Computed values

At the r2SCAN+rVV10 level, the isolated Au adatom on Os(0001) at an A step (square microfacet) shows a distance to the nearest Os atom at the step's foot of 2.73 Å, a qB at the foot of the step of -0.29 e and an absolute value of the Hirshfeld magnetic moment at the step's foot of 0.00 μ_B.